Computed values

MgNi₂Al [P4/mmm], (110) facet, slab thickness = 8.1 Å; HSE06; work function: 4.30 eV
Fe₃Si₄ [C2/m], (010) facet, slab thickness = 7.2 Å; HISS; work function: 4.54 eV
Mg₃Ga [R3̄m], (0001) facet, slab thickness = 9.9 Å; HSE06 (remark: doubtful: the k-mesh, or the interpolation on it, may be too coarse); work function: 3.67 eV
USeTe [Pnma], (110) facet, slab thickness = 7.3 Å; PBEsol; work function: 4.34 eV
VCrIrSi [F4̄3m], (110) facet, slab thickness = 4.1 Å; PBEsol (remark: doubtful); work function: 4.73 eV
NiSnSb [Pmn2₁], (110) facet, slab thickness = 8.7 Å; HSE06; work function: 4.45 eV
Zr2Ti2N3 [C2/m], (001) surface, 15.3 Å film; MS0; work function: 3.51 eV
Ag₂ZnF₅ [Cmcm], (001) facet, slab thickness = 15.9 Å; HSE06; work function: 7.53 eV
Ta₈Nb₃ [C2/m], (001) facet, slab thickness = 10.9 Å; HSE06; work function: 3.72 eV
CrPtNi3 [C2/m], (100) surface, 12.7 Å film; WC; work function: 4.10 eV
Zr₂NbIn [P4/mmm], (110) facet, slab thickness = 7.5 Å; r2SCAN; work function: 4.22 eV
YSc2Al6 [P6/mmm], (10-10) surface, 13.4 Å film; LDA; work function: 4.52 eV
YZnGa₃ [I4mm], (100) facet, slab thickness = 12.5 Å; r2SCAN+SOC; work function: 4.12 eV
Sc2ZrN3 [Immm], (001) surface, 4.8 Å film; r2SCAN+D3(BJ); work function: 2.25 eV
MgRuNiAl [F-43m], (110) surface, 8.4 Å film; HSE12; work function: 4.30 eV
Pd8As2P [C2/m], (100) surface, 20.2 Å film; optB88-vdW; work function: 4.79 eV
Ti₄MoIr₅ [P4/mmm], (110) facet, slab thickness = 8.1 Å; HSE06; work function: 4.49 eV
TaNiGa, (110) film, about 12 Å thick, with In for the outermost Ga; HISS+SOC; work function: 4.25 eV
C54 TiSi2 [Fddd], (110) surface, 4.1 Å film; r2SCAN+D3(BJ) (remark: doubtful); work function: 3.78 eV [experiment: TiSi2 (Fddd): work function 3.95 eV]
CaLaZnIn, (110) film, about 8 Å thick; r2SCAN; work function: 3.44 eV
TaWC₂ [P6̄m2], (112̄0) facet, slab thickness = 4.4 Å; r2SCAN; work function: 4.34 eV
YAlC [Cmcm], (110) facet, slab thickness = 6.5 Å; r2SCAN+SOC; work function: 3.04 eV
Hf3RhCo2Al3, (10-10) film, about 12 Å thick (on the ordered crystal's own axes), with Zr for the outermost Hf; r2SCAN; work function: 3.89 eV
SnTiNb₂S₈, V_Nb (q = 0) (site 1 of 2) in a sheet, 36-atom host supercell; TM (remark: doubtful); work function: 5.69 eV